Simulation summary

| Formula | Symmetry | Functional | Net moment [μB/atom] |
|---|---|---|---|
| N1 Sn3 Th1 | R-3m | DFT (r2SCAN) | 0.0 |
| Ag2 K2 Te4 Zr1 | C222 | r2SCAN+rVV10 | 0.0 |
| N3 W1 Y1 | Ima2 | DFT (r2SCAN) | 0.0 |
| Sr3Zr2O7 | I4/mmm | DFT (r2SCAN) | 0.0 |
| LiBa3N | P63/mmc | DFT (PBE) | 0.0 |
| Ca1 Ge2 Ir2 | I4/mmm | r2SCAN+rVV10 | 0.0 |
| As1 Ga1 Th2 | P4/mmm | DFT (r2SCAN) | 0.0 |
| 3C-elemental silver | - | DFT (r2SCAN) | 0.0 |
| La1 O1 Pb1 Se2 | P4/nmm | r2SCAN+rVV10 | 0.0 |
| Pt3ThS4 | Pm-3n | r2SCAN+rVV10 | 0.0 |
| defect chalcopyrite cadmium aluminum selenide | I-4 | r2SCAN+rVV10 | 0.0 |
| B2 LuIr | Pm-3m | DFT (PBE) | 0.0 |
| Ca7 O17 V4 | R-3m | DFT (r2SCAN) | 0.0 |
| BaY2Pb2 | I4/mmm | DFT (PBE) | 0.0 |
| thorite (thorium orthosilicate) | - | r2SCAN+rVV10 | 0.0 |
| tetrarooseveltite (bismuth(III) arsenate) | - | r2SCAN+rVV10 | 0.0 |
| Ca1 Ga2 Y1 | Pmmn | DFT (PBE) | 0.0 |
| Sr2Pb2Ti3O10 | Fmm2 | r2SCAN+rVV10 | 0.0 |
| Hf2 N2 Te1 | P-3m1 | r2SCAN+rVV10 | 0.0 |
| K2 P2 Pd1 | Cmcm | r2SCAN+rVV10 | 0.0 |
| F6 Nb1 O2 V1 | Amm2 | r2SCAN+rVV10 | 0.0 |
| Ca3 Cu2 Si2 | Immm | DFT (r2SCAN) | 0.0 |
| SrSn2S3 | I4/mmm | DFT (r2SCAN) | 0.0 |
| Bi1 Li3 O3 | R-3 | DFT (r2SCAN) | 0.0 |
| Be4Al5B11O28 | P2 | DFT (r2SCAN) | 0.0 |
| ScPt3B | P4mm | DFT (r2SCAN) | 0.0 |
| YH3 (yttrium trihydride) | P6_3/mmc | r2SCAN+rVV10 | 0.0 |
| Ba1 Ca2 F1 K1 Sb2 | I4mm | DFT (r2SCAN) | 0.0 |
| Ba1 La1 Mg1 Po5 Y1 | Cmc2_1 | r2SCAN+rVV10 | 0.0 |
| tetragonal KN3 | I4/mcm | r2SCAN+rVV10 | 0.0 |
| Na2(NO2)(NO3) | C2 | DFT (r2SCAN) | 0.0 |
| Li1 Mg2 Sc1 | Fm-3m | DFT (r2SCAN) | 0.0 |